Relaxed structures from a DFT study of Hf on Mo's site beside an adatom of H in free-standing monolayer 2H-MoSe2

They can include metastable forms and reference structures, such as a clean host or a free molecule. Learned potentials proposed many of the starting structures, and made any amorphous part.

A slab (HHfMo35Se72, charge -2, net moment 1 μB), relaxed in r2SCAN+rVV10:
109
Lattice="19.822 0 0 -9.911 17.1663 0 0 0 19" pbc="T T F"
Se 3.309 1.907 7.75
Se 6.613 1.907 7.735
Se 9.915 1.905 7.728
Se 13.218 1.904 7.726
Se 16.524 1.903 7.734
Se 0.008 1.991 7.689
Se -1.654 4.792 7.725
Se 1.664 4.792 7.731
Se 4.96 4.768 7.735
Se 8.264 4.767 7.73
Se 11.567 4.766 7.727
Se 14.871 4.767 7.727
Se -3.301 7.637 7.726
Se 0.003 7.637 7.729
Se 3.307 7.637 7.728
Se 6.609 7.628 7.731
Se 9.914 7.626 7.73
Se 13.219 7.627 7.729
Se -4.947 10.484 7.731
Se -1.648 10.491 7.731
Se 1.65 10.49 7.73
Se 4.949 10.482 7.728
Se 8.261 10.486 7.734
Se 11.566 10.485 7.735
Se -6.595 13.333 7.741
Se -3.3 13.348 7.737
Se 0 13.346 7.73
Se 3.297 13.343 7.727
Se 6.592 13.328 7.729
Se 9.913 13.346 7.749
Se -8.171 16.163 7.714
Se -4.932 16.21 7.739
Se -1.642 16.207 7.73
Se 1.646 16.206 7.724
Se 4.933 16.202 7.723
Se 8.19 16.163 7.688
Mo 3.362 0.009 9.408
Mo -1.667 2.901 9.382
Mo 1.681 2.902 9.391
Mo 4.965 2.864 9.393
Mo 8.268 2.861 9.385
Mo 11.567 2.858 9.381
Mo 14.869 2.859 9.38
Mo -3.303 5.737 9.382
Mo 0.003 5.739 9.385
Mo 3.31 5.74 9.387
Mo 6.614 5.723 9.386
Mo 9.916 5.719 9.384
Mo 13.219 5.72 9.382
Mo -4.95 8.579 9.385
Mo -1.65 8.586 9.385
Mo 1.654 8.587 9.386
Mo 4.955 8.583 9.386
Mo 8.261 8.576 9.385
Mo 11.567 8.576 9.386
Mo -6.593 11.425 9.391
Mo -3.296 11.44 9.389
Mo 0.002 11.442 9.386
Mo 3.301 11.44 9.385
Mo 6.594 11.428 9.386
Mo 9.913 11.434 9.393
Mo -4.941 14.297 9.396
Mo -1.645 14.3 9.388
Mo 1.65 14.301 9.384
Mo 4.941 14.293 9.383
Mo 8.237 14.259 9.389
Mo 11.582 14.253 9.408
Hf -9.908 17.164 9.367
Mo -3.279 17.163 9.39
Mo 0.006 17.163 9.383
Mo 3.29 17.157 9.38
Mo 6.564 17.158 9.38
Se 6.622 1.91 11.042
Se 9.919 1.905 11.037
Se 13.218 1.903 11.033
Se 16.519 1.905 11.029
Se -1.659 4.794 11.04
Se 1.663 4.8 11.045
Se 4.962 4.776 11.041
Se 8.266 4.768 11.038
Se 11.568 4.765 11.036
Se 14.871 4.766 11.034
Se -3.301 7.634 11.041
Se 0.002 7.637 11.042
Se 3.307 7.639 11.044
Se 6.609 7.628 11.04
Se 9.914 7.623 11.039
Se 13.22 7.623 11.038
Se -4.942 10.476 11.044
Se -1.646 10.489 11.043
Se 1.651 10.49 11.042
Se 4.948 10.483 11.044
Se 8.255 10.481 11.041
Se 11.566 10.477 11.043
Se -3.291 13.344 11.046
Se 0.004 13.347 11.042
Se 3.297 13.345 11.041
Se 6.585 13.326 11.043
Se -1.632 16.208 11.043
Se 1.649 16.207 11.04
Se 4.929 16.204 11.038
Se 3.317 1.927 11.051
Se 0.002 2.018 11.078
Se -6.578 13.309 11.056
Se 9.898 13.33 11.05
Se -4.902 16.208 11.056
Se 8.165 16.156 11.074
Se -8.073 16.107 11.162
H -9.451 16.946 11.312

A slab (HHfMo35Se72, charge -2, net moment 1 μB), relaxed in r2SCAN+rVV10:
109
Lattice="19.822 0 0 -9.911 17.1663 0 0 0 19" pbc="T T F"
Se 8.23 10.477 7.246
Se 11.593 10.477 7.245
Se 3.296 1.9 7.297
Se 6.605 1.897 7.281
Se 9.911 1.898 7.276
Se 13.217 1.897 7.281
Se 16.527 1.9 7.297
Se 0 1.983 7.254
Se -1.655 4.794 7.276
Se 1.655 4.794 7.277
Se 4.948 4.766 7.276
Se 8.255 4.761 7.269
Se 11.567 4.761 7.269
Se 14.875 4.766 7.276
Se -3.298 7.641 7.275
Se 0 7.643 7.279
Se 3.299 7.641 7.275
Se 6.594 7.622 7.266
Se 9.911 7.626 7.263
Se 13.229 7.622 7.266
Se -4.946 10.495 7.285
Se -1.648 10.495 7.284
Se 1.649 10.495 7.284
Se 4.946 10.495 7.285
Se -6.601 13.345 7.314
Se -3.299 13.347 7.293
Se 0 13.346 7.286
Se 3.299 13.347 7.293
Se 6.602 13.345 7.313
Se -8.189 16.155 7.282
Se -4.931 16.197 7.29
Se -1.645 16.201 7.282
Se 1.645 16.201 7.282
Se 4.931 16.197 7.289
Se 8.189 16.156 7.281
Se 9.911 13.363 7.358
Mo -1.668 2.913 8.943
Mo 1.668 2.913 8.943
Mo 4.958 2.863 8.936
Mo 8.261 2.857 8.929
Mo 11.562 2.857 8.929
Mo 14.864 2.863 8.935
Mo -3.303 5.743 8.933
Mo 0 5.746 8.937
Mo 3.304 5.743 8.934
Mo 6.605 5.72 8.925
Mo 9.911 5.717 8.918
Mo 13.218 5.72 8.925
Mo -4.95 8.583 8.933
Mo -1.65 8.592 8.939
Mo 1.651 8.592 8.939
Mo 4.951 8.583 8.933
Mo 8.247 8.575 8.914
Mo 11.575 8.575 8.914
Mo -6.592 11.434 8.949
Mo -3.294 11.439 8.947
Mo 0 11.443 8.945
Mo 3.294 11.439 8.947
Mo 6.593 11.435 8.949
Mo 9.912 11.377 8.865
Mo -1.644 14.299 8.946
Mo 1.644 14.299 8.946
Mo -3.282 17.155 8.943
Mo 0 17.159 8.938
Mo 3.283 17.155 8.942
Hf 0 0.004 8.967
Mo -8.223 14.271 9.006
Mo -4.936 14.295 8.96
Mo 4.936 14.295 8.96
Mo 8.223 14.271 9.005
Mo -6.547 17.161 8.952
Mo 6.547 17.162 8.952
Se 3.305 1.918 10.59
Se 6.612 1.909 10.589
Se 9.911 1.908 10.587
Se 13.211 1.909 10.589
Se 16.517 1.918 10.59
Se 0 2.006 10.648
Se -1.659 4.802 10.599
Se 1.659 4.802 10.599
Se 4.956 4.773 10.586
Se 8.261 4.769 10.579
Se 11.562 4.769 10.578
Se 14.867 4.773 10.586
Se -3.304 7.638 10.594
Se 0 7.641 10.597
Se 3.304 7.638 10.594
Se 6.609 7.625 10.581
Se 9.911 7.628 10.565
Se 13.213 7.625 10.581
Se -4.947 10.477 10.601
Se -1.647 10.488 10.604
Se 1.648 10.488 10.604
Se 4.948 10.477 10.601
Se 8.271 10.481 10.572
Se 11.552 10.481 10.573
Se -6.568 13.317 10.632
Se -3.286 13.342 10.61
Se 0 13.346 10.605
Se 3.286 13.342 10.609
Se 6.568 13.318 10.632
Se -4.918 16.21 10.614
Se -1.64 16.208 10.602
Se 1.641 16.208 10.602
Se 4.918 16.21 10.614
Se -8.163 16.199 10.662
Se 8.163 16.199 10.662
Se 9.911 13.45 10.782
H 9.908 14.634 11.755

A slab (HHfMo35Se72, net moment 1 μB), relaxed in r2SCAN+rVV10:
109
Lattice="19.822 0 0 -9.911 17.1663 0 0 0 19" pbc="T T F"
Se 3.316 1.912 7.844
Se 6.613 1.907 7.844
Se 9.905 1.909 7.843
Se 13.193 1.914 7.842
Se 16.463 1.943 7.817
Se 0.014 2.012 7.779
Se -1.665 4.787 7.843
Se 1.664 4.794 7.843
Se 4.958 4.773 7.843
Se 8.256 4.771 7.842
Se 11.553 4.774 7.842
Se 14.85 4.785 7.842
Se -3.303 7.634 7.841
Se 0 7.634 7.841
Se 3.304 7.638 7.838
Se 6.606 7.63 7.841
Se 9.907 7.632 7.844
Se 13.21 7.634 7.841
Se -4.943 10.48 7.842
Se -1.644 10.488 7.84
Se 1.652 10.49 7.841
Se 4.947 10.482 7.841
Se 8.258 10.488 7.842
Se 11.565 10.488 7.841
Se -6.56 13.315 7.828
Se -3.283 13.344 7.841
Se 0.005 13.348 7.841
Se 3.295 13.35 7.842
Se 6.568 13.317 7.827
Se 8.181 16.144 7.808
Se -8.17 16.156 7.817
Se -4.919 16.207 7.843
Se -1.637 16.208 7.838
Se 1.646 16.212 7.84
Se 4.931 16.216 7.841
Se 9.918 13.359 7.865
Hf 0.021 0.039 9.5
Mo 3.356 0.005 9.5
Mo 9.914 0 9.501
Mo 13.198 0.003 9.501
Mo 16.475 0.011 9.501
H 18.051 1.022 9.501
Mo 1.687 2.896 9.5
Mo 4.963 2.865 9.5
Mo 8.259 2.865 9.501
Mo 11.55 2.867 9.501
Mo 14.835 2.881 9.501
Mo 18.143 2.89 9.5
Mo -0.003 5.732 9.5
Mo 3.31 5.743 9.5
Mo 6.608 5.726 9.5
Mo 9.905 5.725 9.501
Mo 13.202 5.731 9.501
Mo 16.507 5.733 9.501
Mo -4.954 8.578 9.5
Mo -1.65 8.585 9.5
Mo 1.653 8.586 9.5
Mo 4.953 8.582 9.5
Mo 8.254 8.585 9.5
Mo 11.562 8.585 9.5
Mo -6.594 11.427 9.5
Mo -3.29 11.438 9.5
Mo 0.004 11.442 9.5
Mo 3.3 11.442 9.5
Mo 6.595 11.431 9.5
Mo 9.913 11.438 9.5
Mo 8.185 14.245 9.5
Mo -8.174 14.254 9.5
Mo -4.932 14.289 9.5
Mo -1.638 14.303 9.501
Mo 1.65 14.306 9.501
Mo 4.945 14.301 9.5
Mo -3.275 17.16 9.5
Se 9.918 13.359 11.136
Se 3.316 1.912 11.156
Se 6.613 1.907 11.157
Se 9.904 1.909 11.159
Se 13.193 1.914 11.159
Se 16.463 1.942 11.184
Se 0.014 2.012 11.221
Se -1.664 4.786 11.158
Se 1.664 4.794 11.157
Se 4.958 4.774 11.157
Se 8.256 4.771 11.159
Se 11.553 4.774 11.159
Se 14.85 4.786 11.16
Se -3.303 7.634 11.16
Se 0.001 7.634 11.159
Se 3.304 7.638 11.162
Se 6.605 7.63 11.159
Se 9.907 7.632 11.157
Se 13.21 7.634 11.16
Se -4.943 10.48 11.158
Se -1.644 10.488 11.16
Se 1.652 10.49 11.16
Se 4.947 10.482 11.16
Se 8.258 10.488 11.158
Se 11.565 10.488 11.159
Se -6.56 13.315 11.172
Se -3.284 13.344 11.16
Se 0.006 13.348 11.16
Se 3.295 13.35 11.159
Se 6.568 13.317 11.174
Se 8.181 16.144 11.193
Se -8.17 16.156 11.183
Se -4.919 16.207 11.158
Se -1.637 16.208 11.163
Se 1.646 16.211 11.162
Se 4.932 16.216 11.16

A slab (HHfMo35Se72, net moment 1 μB), relaxed in HSE06:
109
Lattice="19.6876 0 0 -9.8438 17.05 0 0 0 19" pbc="T T F"
Se 9.836 1.897 7.849
Se 13.102 1.901 7.849
Se 16.35 1.93 7.826
Se 0.01 2.009 7.782
Se 8.199 4.739 7.849
Se 11.473 4.742 7.849
Se -1.655 4.758 7.848
Se 14.748 4.754 7.849
Se -3.282 7.584 7.848
Se 0 7.583 7.849
Se 3.281 7.586 7.846
Se 6.56 7.579 7.85
Se 13.119 7.583 7.848
Se -4.909 10.408 7.85
Se -1.634 10.417 7.848
Se 1.64 10.419 7.849
Se 4.911 10.41 7.849
Se 11.486 10.417 7.849
Se -6.511 13.221 7.833
Se 6.517 13.225 7.831
Se -3.261 13.254 7.849
Se 0.004 13.257 7.848
Se 3.27 13.259 7.849
Se -8.1 16.038 7.817
Se 8.115 16.032 7.813
Se -4.883 16.097 7.849
Se -1.626 16.098 7.845
Se 1.633 16.102 7.847
Se 4.893 16.105 7.847
Se 3.292 1.899 7.853
Se 6.568 1.895 7.851
Se 4.924 4.743 7.851
Se 1.652 4.763 7.85
Se 9.839 7.58 7.852
Se 8.2 10.417 7.85
Se 9.85 13.27 7.876
Hf 0.031 0.036 9.5
Mo 3.342 0.007 9.501
Mo 9.846 0 9.5
Mo 13.107 0.003 9.5
Mo 16.353 0.012 9.5
H 17.92 1.018 9.498
Mo 4.929 2.847 9.501
Mo 8.203 2.846 9.501
Mo 11.47 2.848 9.5
Mo 1.674 2.88 9.5
Mo 14.733 2.862 9.5
Mo 18.014 2.879 9.5
Mo -0.005 5.694 9.501
Mo 3.287 5.705 9.501
Mo 6.563 5.688 9.501
Mo 9.837 5.687 9.501
Mo 13.112 5.694 9.501
Mo 16.394 5.696 9.5
Mo -1.64 8.528 9.501
Mo 1.641 8.528 9.501
Mo 4.918 8.524 9.501
Mo 8.197 8.527 9.501
Mo 11.483 8.527 9.501
Mo 14.766 8.52 9.501
Mo -6.548 11.35 9.501
Mo -3.269 11.36 9.501
Mo 0.003 11.365 9.501
Mo 3.276 11.365 9.501
Mo 6.548 11.354 9.501
Mo 9.844 11.358 9.501
Mo -8.109 14.149 9.501
Mo 8.118 14.145 9.501
Mo -4.898 14.191 9.501
Mo -1.627 14.206 9.501
Mo 1.637 14.209 9.5
Mo 4.909 14.203 9.5
Mo -3.252 17.044 9.501
Se 3.292 1.899 11.148
Se 6.568 1.895 11.15
Se 9.849 13.27 11.125
Se 9.836 1.897 11.152
Se 13.102 1.901 11.152
Se 16.351 1.929 11.173
Se 0.01 2.008 11.218
Se 4.924 4.742 11.151
Se 8.2 4.739 11.152
Se 11.474 4.742 11.152
Se -1.655 4.758 11.153
Se 1.651 4.762 11.151
Se 14.748 4.754 11.152
Se -3.282 7.583 11.154
Se 0 7.583 11.153
Se 3.281 7.586 11.156
Se 6.56 7.579 11.153
Se 9.839 7.58 11.15
Se 13.119 7.583 11.153
Se -4.909 10.408 11.152
Se -1.634 10.417 11.154
Se 1.639 10.419 11.153
Se 4.911 10.41 11.154
Se 8.2 10.417 11.152
Se 11.486 10.417 11.153
Se -6.511 13.222 11.169
Se 6.518 13.225 11.17
Se -3.261 13.254 11.153
Se 0.005 13.257 11.153
Se 3.27 13.259 11.152
Se -8.101 16.039 11.183
Se 8.115 16.033 11.186
Se -4.883 16.097 11.152
Se -1.626 16.099 11.156
Se 1.633 16.102 11.154
Se 4.893 16.106 11.154

A slab (HHfMo35Se72, charge +2, net moment 3 μB), relaxed in rev-vdW-DF2:
109
Lattice="19.8217 0 0 -9.9108 17.1661 0 0 0 19" pbc="T T F"
Se 0.005 2.04 7.124
Se -1.67 4.82 7.149
Se 1.668 4.824 7.143
Se 13.21 7.626 7.149
Se -6.572 13.31 7.149
Se -8.142 16.15 7.123
Se -4.899 16.198 7.143
Se 3.307 1.909 7.162
Se 6.615 1.91 7.153
Se 9.908 1.909 7.151
Se 13.201 1.909 7.166
Se 16.505 1.917 7.17
Se 4.962 4.774 7.154
Se 8.258 4.768 7.153
Se 11.555 4.768 7.155
Se 14.853 4.775 7.156
Se -3.31 7.642 7.152
Se 0 7.648 7.153
Se 3.307 7.643 7.152
Se 6.607 7.626 7.151
Se 9.907 7.623 7.155
Se -4.948 10.479 7.152
Se -1.648 10.493 7.151
Se 1.651 10.494 7.154
Se 4.948 10.478 7.159
Se 8.254 10.478 7.167
Se 11.562 10.476 7.156
Se -3.287 13.342 7.153
Se 0.003 13.349 7.154
Se 3.294 13.346 7.169
Se 6.57 13.305 7.155
Se 9.913 13.335 7.17
Se -1.638 16.209 7.151
Se 1.637 16.212 7.159
Se 4.896 16.204 7.155
Se 8.175 16.164 7.255
Mo 6.632 -0.001 8.829
Mo 9.906 0.006 8.833
Hf 0.105 0.06 8.817
Mo -1.682 2.938 8.833
Mo 1.685 2.948 8.829
Mo 4.958 2.862 8.828
Mo 8.263 2.86 8.83
Mo 11.549 2.862 8.834
Mo 14.855 2.872 8.839
Mo -0.001 5.745 8.83
Mo 3.315 5.743 8.83
Mo 6.609 5.726 8.83
Mo 9.906 5.719 8.83
Mo 13.206 5.728 8.83
Mo 16.501 5.743 8.831
Mo -1.655 8.592 8.83
Mo 1.654 8.593 8.831
Mo 4.958 8.576 8.833
Mo 8.253 8.571 8.834
Mo 11.564 8.573 8.83
Mo 14.859 8.579 8.829
Mo -3.297 11.437 8.829
Mo 0.001 11.444 8.832
Mo 3.299 11.433 8.838
Mo 6.59 11.421 8.846
Mo 9.915 11.429 8.839
Mo 13.224 11.419 8.831
Mo -8.208 14.24 8.834
Mo -4.936 14.293 8.83
Mo -1.642 14.302 8.831
Mo 1.64 14.306 8.837
Mo 4.947 14.3 8.847
Mo -6.516 17.151 8.829
Mo 3.275 17.163 8.845
Mo 16.373 0.018 8.858
Mo 8.203 14.17 8.859
Se 8.18 16.167 10.404
Se 3.307 1.91 10.496
Se 6.613 1.911 10.504
Se 9.903 1.911 10.513
Se 13.194 1.919 10.513
Se 16.503 1.943 10.515
Se 0.009 2.038 10.534
Se -1.668 4.822 10.514
Se 1.668 4.823 10.515
Se 4.961 4.772 10.504
Se 8.258 4.768 10.506
Se 11.554 4.772 10.507
Se 14.851 4.785 10.51
Se -3.31 7.644 10.508
Se -0.001 7.648 10.507
Se 3.305 7.64 10.511
Se 6.606 7.621 10.513
Se 9.91 7.62 10.507
Se 13.211 7.627 10.51
Se -4.946 10.478 10.508
Se -1.65 10.492 10.509
Se 1.646 10.49 10.513
Se 4.94 10.467 10.518
Se 8.258 10.467 10.513
Se 11.569 10.469 10.51
Se -6.569 13.31 10.514
Se -3.288 13.341 10.507
Se -0.003 13.346 10.513
Se 3.284 13.34 10.512
Se 6.556 13.289 10.546
Se 9.934 13.32 10.516
Se -8.141 16.154 10.535
Se -4.9 16.199 10.515
Se -1.642 16.209 10.51
Se 1.623 16.211 10.518
Se 4.876 16.2 10.546
H 7.954 16.037 11.877

A slab (HHfMo35Se72, charge +1), relaxed in rev-vdW-DF2:
109
Lattice="19.8217 0 0 -9.9108 17.1661 0 0 0 19" pbc="T T F"
Se 3.312 1.91 7.703
Se 6.615 1.907 7.678
Se 9.91 1.908 7.666
Se 13.219 1.909 7.669
Se 16.543 1.892 7.703
Se 0.001 1.991 7.677
Se -1.655 4.814 7.654
Se 1.668 4.787 7.684
Se 4.96 4.767 7.68
Se 8.263 4.77 7.669
Se 11.565 4.767 7.669
Se 14.867 4.765 7.668
Se -3.304 7.637 7.669
Se 0.002 7.64 7.67
Se 3.309 7.639 7.665
Se 6.612 7.627 7.67
Se 9.912 7.626 7.669
Se 13.215 7.63 7.666
Se -4.952 10.488 7.671
Se -1.652 10.497 7.666
Se 1.651 10.491 7.667
Se 4.95 10.482 7.665
Se 8.264 10.488 7.681
Se 11.567 10.483 7.678
Se -6.605 13.339 7.697
Se -0.006 13.35 7.666
Se 3.298 13.345 7.671
Se 6.598 13.327 7.682
Se 9.913 13.345 7.706
Se -3.305 13.352 7.678
Se -8.187 16.169 7.669
Se -4.946 16.218 7.7
Se -1.648 16.212 7.671
Se 1.645 16.209 7.669
Se 4.914 16.193 7.654
Se 8.187 16.169 7.678
Mo 9.913 0.002 9.343
Mo 13.207 -0.001 9.344
Mo 8.267 2.866 9.347
Mo 11.563 2.855 9.341
Mo 14.871 2.861 9.347
Mo -3.307 5.729 9.343
Mo -0.004 5.739 9.35
Mo 6.614 5.723 9.346
Mo 9.915 5.72 9.342
Mo 13.219 5.725 9.341
Mo -4.955 8.581 9.343
Mo -1.651 8.595 9.342
Mo 1.656 8.587 9.343
Mo 4.957 8.583 9.344
Mo 8.261 8.577 9.346
Mo 11.563 8.573 9.347
Mo -3.3 11.441 9.348
Mo 0 11.445 9.342
Mo 3.302 11.438 9.343
Mo -1.648 14.305 9.348
Mo 1.642 14.299 9.343
Mo 3.335 0.016 9.391
Mo 6.632 0.003 9.357
Mo 1.692 2.898 9.372
Mo 4.973 2.862 9.363
Mo -1.653 2.962 9.358
Mo 3.315 5.749 9.35
Mo 6.59 11.422 9.351
Mo 9.921 11.428 9.363
Mo 13.224 11.421 9.356
Mo 8.241 14.249 9.373
Mo -4.943 14.296 9.364
Mo 4.942 14.302 9.35
Mo 11.573 14.268 9.391
Hf -9.881 17.148 9.391
Mo 6.516 17.118 9.358
Se 6.631 1.912 11.031
Se 9.915 1.908 11.02
Se 13.213 1.91 11.018
Se 16.53 1.9 11.005
Se -1.663 4.831 11.045
Se 1.669 4.812 11.03
Se 4.966 4.782 11.025
Se 8.267 4.772 11.02
Se 11.566 4.766 11.013
Se 14.863 4.77 11.018
Se -3.303 7.638 11.015
Se 0.001 7.647 11.02
Se 3.308 7.646 11.026
Se 6.61 7.627 11.02
Se 9.912 7.621 11.02
Se 13.217 7.625 11.019
Se -4.942 10.475 11.026
Se -1.647 10.494 11.021
Se 1.65 10.491 11.017
Se 4.943 10.479 11.026
Se 8.254 10.474 11.024
Se 11.571 10.467 11.032
Se -6.578 13.303 11.044
Se -3.288 13.343 11.03
Se -0.001 13.347 11.021
Se 3.29 13.342 11.019
Se 6.577 13.313 11.034
Se -4.902 16.213 11.042
Se -1.632 16.209 11.026
Se 1.644 16.208 11.016
Se 4.896 16.192 11.047
Se 3.33 1.937 11.053
Se -0.008 2.048 11.073
Se 9.899 13.316 11.051
Se 8.132 16.146 11.076
Se -8.062 16.097 11.18
H -9.501 16.896 11.346

A slab (HHfMo35Se72, net moment 1 μB), relaxed in rev-vdW-DF2:
109
Lattice="19.8217 0 0 -9.9108 17.1661 0 0 0 19" pbc="T T F"
Se 3.309 1.907 7.71
Se 6.612 1.907 7.686
Se 9.911 1.907 7.674
Se 13.216 1.907 7.673
Se 16.536 1.897 7.703
Se 0.003 1.991 7.669
Se -1.655 4.809 7.662
Se 1.666 4.789 7.685
Se 4.96 4.767 7.686
Se 8.262 4.768 7.676
Se 11.565 4.767 7.675
Se 14.868 4.767 7.673
Se -3.304 7.639 7.674
Se 0.002 7.64 7.676
Se 3.307 7.638 7.672
Se 6.61 7.628 7.677
Se 9.913 7.627 7.676
Se 13.215 7.63 7.674
Se -4.952 10.489 7.678
Se -1.653 10.496 7.674
Se 1.649 10.492 7.673
Se 4.95 10.483 7.671
Se 8.263 10.487 7.686
Se 11.566 10.486 7.686
Se -6.605 13.34 7.702
Se -0.006 13.35 7.673
Se 3.296 13.344 7.675
Se 6.597 13.328 7.685
Se 9.914 13.347 7.709
Se -3.307 13.354 7.687
Se -8.181 16.168 7.67
Se -4.944 16.216 7.702
Se -1.649 16.21 7.678
Se 1.644 16.208 7.673
Se 4.919 16.196 7.662
Se 8.188 16.168 7.669
Mo 9.912 -0.001 9.349
Mo 11.564 2.857 9.346
Mo 14.865 2.862 9.349
Mo -3.306 5.734 9.347
Mo 9.914 5.72 9.348
Mo 13.218 5.723 9.346
Mo -4.954 8.583 9.349
Mo -1.651 8.593 9.347
Mo 1.655 8.589 9.348
Mo 4.955 8.584 9.349
Mo -0.001 11.445 9.348
Mo 3.3 11.438 9.348
Mo 1.644 14.3 9.347
Mo 3.292 17.162 9.347
Mo 3.344 0.01 9.393
Mo 6.631 0.001 9.362
Mo -1.657 2.947 9.358
Mo 1.687 2.905 9.372
Mo 4.97 2.864 9.367
Mo 8.267 2.863 9.352
Mo -0.002 5.739 9.353
Mo 3.312 5.746 9.354
Mo 6.614 5.724 9.351
Mo 8.261 8.577 9.351
Mo 11.564 8.575 9.352
Mo -6.596 11.423 9.362
Mo -3.3 11.442 9.354
Mo 6.591 11.424 9.354
Mo 9.916 11.431 9.367
Mo -4.946 14.3 9.37
Mo -1.648 14.304 9.354
Mo 4.939 14.299 9.352
Mo 8.24 14.254 9.372
Mo 11.573 14.267 9.393
Mo 6.53 17.127 9.357
Hf -9.887 17.153 9.375
Se 6.627 1.912 11.034
Se 9.917 1.907 11.022
Se 13.213 1.907 11.02
Se 16.525 1.904 11.007
Se -1.662 4.821 11.041
Se 1.667 4.811 11.034
Se 4.965 4.782 11.027
Se 8.266 4.771 11.023
Se 11.566 4.766 11.017
Se 14.865 4.769 11.02
Se -3.303 7.638 11.021
Se 0.002 7.645 11.022
Se 3.306 7.644 11.028
Se 6.609 7.629 11.023
Se 9.912 7.622 11.023
Se 13.218 7.624 11.022
Se -4.943 10.476 11.031
Se -1.648 10.493 11.025
Se 1.649 10.492 11.022
Se 4.944 10.481 11.028
Se 8.252 10.476 11.027
Se 11.568 10.471 11.034
Se -6.581 13.305 11.049
Se -3.291 13.344 11.034
Se 0 13.347 11.025
Se 3.291 13.342 11.022
Se 6.578 13.318 11.033
Se -4.901 16.213 11.049
Se -1.633 16.208 11.031
Se 1.645 16.208 11.02
Se 4.905 16.195 11.041
Se 3.323 1.934 11.05
Se -0.004 2.042 11.073
Se 9.897 13.322 11.05
Se 8.141 16.15 11.072
Se -8.061 16.099 11.179
H -9.475 16.925 11.338

A slab (HHfMo35Se72, charge -1), relaxed in rev-vdW-DF2:
109
Lattice="19.8217 0 0 -9.9108 17.1661 0 0 0 19" pbc="T T F"
Se 3.3 1.903 7.73
Se 6.607 1.906 7.703
Se 9.911 1.905 7.693
Se 13.216 1.905 7.693
Se 16.525 1.903 7.711
Se 0.004 1.989 7.672
Se -1.657 4.792 7.693
Se 1.661 4.79 7.701
Se 4.955 4.766 7.702
Se 8.259 4.767 7.694
Se 11.564 4.767 7.691
Se 14.869 4.768 7.693
Se -3.303 7.638 7.688
Se 0 7.639 7.692
Se 3.303 7.637 7.691
Se 6.607 7.629 7.695
Se 9.912 7.629 7.694
Se 13.216 7.63 7.693
Se -4.95 10.488 7.694
Se -1.652 10.494 7.691
Se 1.648 10.492 7.69
Se 4.948 10.486 7.691
Se 8.26 10.491 7.702
Se 11.563 10.491 7.703
Se -6.599 13.337 7.712
Se -0.004 13.349 7.691
Se 3.296 13.346 7.692
Se 6.593 13.332 7.701
Se -3.305 13.352 7.702
Se 9.913 13.356 7.73
Se -8.181 16.166 7.695
Se -4.941 16.212 7.712
Se -1.648 16.209 7.694
Se 1.644 16.207 7.688
Se 4.933 16.205 7.694
Se 8.19 16.167 7.672
Hf -0.001 0 9.38
Mo 3.354 0 9.405
Mo -1.667 2.907 9.375
Mo 1.672 2.906 9.386
Mo 4.963 2.864 9.382
Mo 8.264 2.861 9.368
Mo 11.563 2.859 9.362
Mo 14.863 2.863 9.367
Mo -3.307 5.742 9.364
Mo 0 5.743 9.369
Mo 3.309 5.743 9.371
Mo 6.61 5.724 9.367
Mo 9.913 5.72 9.364
Mo 13.215 5.722 9.362
Mo -4.951 8.583 9.365
Mo -1.652 8.591 9.364
Mo 1.651 8.591 9.365
Mo 4.952 8.585 9.366
Mo 8.259 8.579 9.367
Mo 11.565 8.578 9.367
Mo -6.592 11.425 9.377
Mo -3.299 11.441 9.369
Mo -0.002 11.445 9.364
Mo 3.296 11.44 9.365
Mo 6.591 11.428 9.371
Mo 9.912 11.435 9.382
Mo -8.233 14.26 9.405
Mo -4.945 14.298 9.384
Mo -1.647 14.302 9.369
Mo 1.644 14.301 9.364
Mo 4.937 14.294 9.37
Mo 8.23 14.265 9.386
Mo -3.281 17.162 9.377
Mo 0.001 17.162 9.365
Mo 3.284 17.159 9.365
Mo 6.56 17.156 9.376
Se 6.621 1.91 11.046
Se 9.916 1.906 11.036
Se 13.211 1.905 11.035
Se 16.514 1.91 11.036
Se -1.664 4.804 11.045
Se 1.661 4.808 11.049
Se 4.96 4.779 11.043
Se 8.263 4.769 11.037
Se 11.565 4.766 11.034
Se 14.866 4.772 11.035
Se -3.303 7.638 11.039
Se -0.001 7.644 11.04
Se 3.303 7.643 11.042
Se 6.606 7.63 11.038
Se 9.912 7.625 11.037
Se 13.218 7.625 11.036
Se -4.942 10.477 11.045
Se -1.648 10.491 11.04
Se 1.647 10.493 11.039
Se 4.943 10.484 11.042
Se 8.251 10.48 11.043
Se 11.567 10.476 11.046
Se -3.29 13.343 11.047
Se 0.001 13.347 11.04
Se 3.29 13.344 11.04
Se -1.634 16.207 11.045
Se 1.644 16.206 11.039
Se 4.918 16.205 11.045
Se 3.313 1.927 11.058
Se -0.004 2.033 11.094
Se -6.576 13.305 11.065
Se 6.578 13.322 11.05
Se 9.898 13.333 11.058
Se -4.901 16.208 11.065
Se 8.146 16.152 11.096
Se -8.07 16.102 11.178
H -9.51 16.912 11.328
